Computed values

ordered Si0.5Sn0.5 (F-43m)
functional: PET-MAD-S 1.6 (machine-learned potential)
energy relative to the Cm structure: 20.68 meV/atom

YMn2Sb2 (P-3m1)
functional: PET-OMat-S (machine-learned potential)
bulk modulus: 49 GPa